DFT results

PBE predicts that W4Ag [Fmmm] has a cell parameter a of 3.179 Å, a unit-cell edge length b of 4.471 Å, a unit-cell parameter c of 23.10 Å, a calculated density of 17.05 g/cm3, an average nearest-neighbor distance ⟨dNN⟩ of 2.735 Å and a minimum interatomic distance of 2.732 Å.
EAM (force field) predicts that TiW [Cmmm] has a V/N of 16.8 Å3/atom.
r²SCAN gives a (100)-oriented Ge3 La1 Rh1 surface [I4mm] (8.9 Å film) a density of states N(E) averaged over approximately EF ± 0.2 eV of 0.468 states/eV per atom.
optB88-vdW gives a (001)-oriented O4 Ti1 W1 surface [P2₁/c] (5.0 Å film) a VBM depth below vacuum of 5.19 eV.
PBE predicts that a (001)-oriented B1 Cs1 Se3 surface [P2₁/c] (8.9 Å film) (remark: doubtful: it includes the strain energy of another functional's geometry) has an E_surf of 0.13 J m⁻².
PBEsol predicts that Be4 Se3 Te1 [P4̄3m] has a direction-averaged hole mass mh (harmonic mean) of 0.325 m_e, a highest phonon frequency at q = 0 for the cell used in the calculation of 615.1 cm^-1 and a ΔH_mix relative to BeTe (F4̄3m) and BeSe (F4̄3m) of 30.34 meV atom⁻¹.
PBEsol predicts that a (001)-oriented C2 Pa1 surface [I4/mmm] (6.1 Å film) has an E_surf of 1.82 J m⁻².
PBEsol gives AlGa3O6 [Pm] a V/N of 10.0 Å3/atom.
PBE+D3(BJ) predicts that a (100)-oriented S1 Se2 Zn3 surface [Cmc2₁] (17.6 Å film) (remark: doubtful: it includes the strain energy of another functional's geometry) has an E_surf of 0.60 J m⁻².
optB88-vdW predicts that Ga1 In1 Se2 [P6₃mc] has a calculated smallest valence-to-conduction band gap at the same k-point of 0.321 eV.
LDA gives a (001)-oriented Cl3 Fe1 K1 surface [Pnma] (21.3 Å film) a net spin moment of 0.80 μB/atom.
r²SCAN gives vanadium replacing Nb (site 1 of 2) in Nb3 Sb1 [P4₂/mmc] (under -2.4% of biaxial strain in the (001) plane, 1 in 24) a density of states N(E) averaged over approximately EF ± 0.4 eV of 0.508 states/eV per atom.
PBE gives Ge1 Ni2 Pt2 Si3 [Pm] a density of states N(E) averaged over approximately EF ± 0.4 eV of 0.260 states/eV per atom.
LDA predicts that a (001)-oriented Mg2 O3 Zn1 surface [Immm] (18.2 Å film) has a VBM depth below vacuum of 4.58 eV.
PBE gives La3 Rh3 Sb1 Sn2 [Amm2] a V/N of 23.6 Å3/atom.
PBEsol predicts that a sheet of Sn4MgCd3O8 (remark: doubtful) has a VBM depth below vacuum of 5.36 eV.
PBEsol predicts that the (110) surface of Co3Pd2 [I4/mmm] (7.4 Å film) has an E_surf of 2.22 J m⁻².
PBEsol gives a neutral missing Ta atom (14-fold site) in Ta3 V1 [P2/m] (under -0.8% of biaxial strain in the (001) plane ({211} on the underlying cubic axes), 32-atom cell) a density of states N(E) averaged over approximately EF ± 0.4 eV of 1.329 states/eV per atom.
PBEsol predicts that a (110)-oriented thortveitite-type In₂Ge₂O₇ surface (15.7 Å film) has an average nearest-neighbor distance ⟨dNN⟩ of 1.839 Å, a film thickness measured between the outermost atomic centers of 15.09 Å and a minimum interatomic distance of 1.743 Å.
PET-OMat-S (machine-learned potential) predicts that a (112̄0)-oriented Se1 Sn2 Te1 surface [R3̄m] (8.7 Å film) has an E_surf of 0.17 J m⁻².
PBE predicts that In replacing Zn in Cd1 Se2 Zn1 [R3m] (1 in 7) has an energy of substitution of 0.84 eV.
PBE gives a (100)-oriented Al1 As5 Ga4 surface [Imm2] (8.1 Å film) a VBM depth below vacuum of 4.99 eV.
SevenNet-l3i5 (machine-learned potential) gives S replacing As (site 2 of 4) in As4 Ge3 [P31c] (1 in 16) an energy of substitution of -0.37 eV.
PBE+D3(BJ) gives ZrSnSe4 [P2/m] a cell parameter a of 5.977 Å, a unit-cell edge length b of 3.772 Å, a unit-cell parameter c of 6.706 Å, a calculated density of 5.779 g/cm3, an average nearest-neighbor distance ⟨dNN⟩ of 2.698 Å and an interaxial angle β in the conventional cell of 92.17 deg.
PBEsol gives the (111) surface of α-Sn [Fd-3m] (15.1 Å film, hydrogen-capped) (remark: doubtful) a density of states N(E) averaged over approximately EF ± 0.2 eV of 0.026 states/eV per atom.
r²SCAN gives Al1 In1 Sb2 [P4̄m2] a highest phonon frequency at q = 0 for the cell used in the calculation of 312.7 cm^-1.
PBE gives Ca2Ti2MnO8 [C2/m] a highest spin magnetic moment among all atomic sites of 2.819 Bohr magnetons.
PBE gives a (100)-oriented Ba1 Ni1 S2 surface [P4/nmm] (4.3 Å film) (remark: doubtful) a density of states N(E) averaged over approximately EF ± 0.2 eV of 1.046 states/eV per atom.
r2SCAN0 gives a two-dimensional crystal of CdCl2-type NiCl₂ [R3̄m] (1 layer) a highest spin magnetic moment among all atomic sites of 1.725 Bohr magnetons.
r²SCAN predicts that a (100)-oriented B4 V3 surface [Immm] (7.4 Å film) has a work function φ of 4.59 eV.
vdW-DF-C09 predicts that a (100)-oriented Si4 Ta1 W1 surface [Cmmm] (9.1 Å film) has a density of states N(E) averaged over approximately EF ± 0.2 eV of 0.505 states/eV per atom.
PBE gives Na3 S2 Sb1 Se2 [Fmm2] an average high-frequency dielectric constant of 5.211 and a n∞ (orientational average) of 2.283.